Simulation summary

* monoclinic ZnSc2SiO6 in P21/c, under +2.25% shear between [100] and [010]: PBEsol energy relative to the unstrained structure 1.266 meV atom⁻¹, shear stress τ 1.891 GPa
* cristobalite-type BPO4 in I-4, +2.25% biaxial strain in the (001) plane: MACE-MPA-0+D3(BJ) (machine-learned potential) energy relative to the unstrained structure 2.383 meV atom⁻¹, mean in-plane stress σ∥ (positive = tensile) 1.635 GPa
* Pb2HfTiO6 in Pmm2, -1.6% biaxial strain in the (001) plane: PBE energy relative to the unstrained structure 3.061 meV atom⁻¹, mean in-plane stress σ∥ (positive = tensile) -1.919 GPa
* monoclinic AlGaP2 in Cm, biaxially strained by +1.6% in the (001) plane, cell otherwise fixed: GFN1-xTB (tight binding) energy relative to the unstrained structure 5.513 meV atom⁻¹, mean in-plane stress σ∥ (positive = tensile) 2.431 GPa
* trigonal Zn3CdTe4 in P3m1, biaxially strained by +2.4% in the (0001) plane, cell otherwise fixed: CHGNet 0.3.0 (machine-learned potential) energy relative to the unstrained structure 7.672 meV atom⁻¹, mean in-plane stress σ∥ (positive = tensile) 1.648 GPa
* monoclinic BiPb2Hf2Sr2 in Cc, under +3% shear between [001] and [010]: PET-OMAD-S (machine-learned potential) energy relative to the unstrained structure 1.113 meV atom⁻¹, shear stress τ 0.414 GPa
* Na3As-type Na3Sb, under biaxial strain of +0.8% in the (0001) plane: PET-OMAD-S (machine-learned potential) energy relative to the unstrained structure 0.614 meV atom⁻¹, mean in-plane stress σ∥ (positive = tensile) 0.417 GPa
* trigonal AlGa3As4 in P3m1, under biaxial strain of +1% in the (0001) plane: SevenNet-0 (machine-learned potential) energy relative to the unstrained structure 1.751 meV atom⁻¹, mean in-plane stress σ∥ (positive = tensile) 1.159 GPa
* NiTa2O6 in P-1, -2% biaxial strain in the (001) plane: PET-OMat-S (machine-learned potential) energy relative to the unstrained structure 5.363 meV atom⁻¹, mean in-plane stress σ∥ (positive = tensile) -3.371 GPa
* orthorhombic WTiSi4 in Amm2, under biaxial strain of -0.8% in the (001) plane: SevenNet-0 (machine-learned potential) energy relative to the unstrained structure 1.160 meV atom⁻¹, mean in-plane stress σ∥ (positive = tensile) -1.665 GPa
* monoclinic Sn3ZrS6Te2 in Cm, under biaxial strain of +3.6% in the (001) plane: PET-OMAD-S (machine-learned potential) energy relative to the unstrained structure 11.09 meV atom⁻¹, mean in-plane stress σ∥ (positive = tensile) 1.791 GPa
* monoclinic K6Si2O7 in P21/c, biaxially strained by +4.5% in the (100) plane, cell otherwise fixed: r2SCAN energy relative to the unstrained structure 20.14 meV atom⁻¹, mean in-plane stress σ∥ (positive = tensile) 4.076 GPa
* tetragonal Yb2SO in P4/mmm, under biaxial strain of +2% in the (001) plane: PBE (remark: 4f levels left out) energy relative to the unstrained structure 8.519 meV atom⁻¹, mean in-plane stress σ∥ (positive = tensile) 3.587 GPa
* TiNbN2 in P4/mmm, +1.6% biaxial strain in the (110) plane: CHGNet 0.3.0 (machine-learned potential) energy relative to the unstrained structure 4.246 meV atom⁻¹, mean in-plane stress σ∥ (positive = tensile) 3.890 GPa
* Li2TaNbO6 in R-3, +3.6% biaxial strain in the (0001) plane: PBE energy relative to the unstrained structure 19.03 meV atom⁻¹, mean in-plane stress σ∥ (positive = tensile) 7.676 GPa
* orthorhombic Sn8AuNi in C222, under biaxial strain of +2% in the (001) plane: r2SCAN (remark: doubtful) energy relative to the unstrained structure 7.216 meV atom⁻¹